First-principles data

vdW-DF-cx run on sodium bismuth oxide (NaBiO2) [P4mm, tetragonal] finished: average electron effective mass = 0.35 mₑ
MACE-MPA-0 (machine-learned potential) run on Ta-Ti-Ru compound TaTiRu2 [P4/mmm, tetragonal], -3% isotropic strain within the (100) plane finished: average volume per atom = 15 Å^3/atom